{"formula": "P_Ti at the (131) twin boundary in C54 TiSi2", "case": "one solute per 0.73 nm² of boundary, lattice parameters ordered a < b < c", "xc": "RPBE", "remark": "not checked against measurements", "min E_seg vs. substitutional solute in bulk TiSi2 (E_seg < 0: segregation favored) [eV]": -1.06}